compound	symmetry	case	theory	remark	result
YSc4N5	I4/m	(100) surface, 10.8 Å film	LDA	doubtful: it includes the strain energy of another functional's geometry	surface energy σ 1.89 J/m²
Sr$_2$SiO$_4$ (strontium orthosilicate)	P2$_1$/m, monoclinic	(010) surface plane, 14.2 Å thick film	SCAN+rVV10	-	ionisation energy 5.78 eV
Ca3Lu4O9	R3	neutral Lu vacancy (site 1 of 4), 32-atom cell	PBEsol	-	net spin magnetic moment per cell 3 Bohr magnetons; maximum local spin moment 0.371 Bohr magnetons
FeSeS	P21/c	Cl substituting for S, 1 in 8	SCAN+rVV10	doubtful: it includes the strain energy of another functional's geometry	substitution energy E$_{sub}$ 1.10 eV